Ti2HgBr4 (titanium mercury bromide) (space group C2/m), (010)-oriented surface, 5.2 Å thick by HISS (remark: doubtful: it includes the strain energy of another functional's geometry) -> specific surface energy 0.08 J/m^2
Li2ThTl2S4 (lithium thorium thallium sulfide) (space group C2/m), neutral antisite S on the Tl sublattice (S_Tl), 36-atom supercell by DD-RSH-CAM -> theoretical largest Eg near the Fermi energy 2.144 eV, theoretical energy of the lowest unoccupied state relative to the highest occupied state 0.780 eV, total magnetization of the cell 1 Bohr magnetons, largest local magnetic moment (spin contribution) 0.229 Bohr magnetons
AlNb4C2As (space group P-6m2), (11-20)-oriented surface, 4.8 Å thick by r2SCAN+D3(BJ) -> work function 3.85 eV
TiNbAl6 (space group C2/m), (010) surface, 7.6 Å film by r2SCAN meta-GGA -> DOS within ~0.2 eV of EF 0.563 states/eV per atom
Si2Te3 (space group P-31m), sheet, 2 layers by DFT-LDA -> DOS within ~0.2 eV of EF 0.376 states/eV per atom
CdRaSbF (space group P4/nmm), neutral antisite Ra on the Cd sublattice (Ra_Cd), 32-atom supercell by r2SCAN meta-GGA -> average outward relaxation of the first-neighbor shell around the defect 0.193 Å, largest atomic shift in the host crystal 0.264 Å
Mg3IrAu2 (space group P4/mmm), (110) surface, 4.4 Å film by r2SCAN meta-GGA -> work function 3.65 eV
Mn3Al3Si2Ge (space group Fmm2) by DFT (PBEsol) -> Hill shear modulus 136.1 GPa, isotropic Young's modulus in the Voigt–Reuss–Hill (VRH) scheme 324.5 GPa, highest Γ-point phonon frequency of the simulation cell 483.3 cm-1, energy relative to the composition-weighted average of MnAlSi and MnAlGe in their I4mm forms 7.201 meV/atom, Poisson's ratio (Hill) 0.192, longitudinal wave velocity of the polycrystalline aggregate 7.935 km s⁻¹